{"formula": "GeO2", "sg": "R-3, #148", "case": "ion: H, by: interstitial, directions: 3", "xc": "a search for hops corrected in HSE06 (with a learned potential, which alone relaxed some or all structures)", "remark": "here with no correction for the supercell's size", "migration barrier for interstitial H in all three directions, by HSE06 [eV]": 1.36}
{"formula": "GdPaO4", "sg": "P4/mmm, #123", "case": "ion: H, by: interstitial, directions: 3", "xc": "a search for hops corrected in HSE06 (with a learned potential, which alone relaxed some or all structures)", "migration barrier for interstitial H in all three directions, by HSE06 [eV]": 0.48}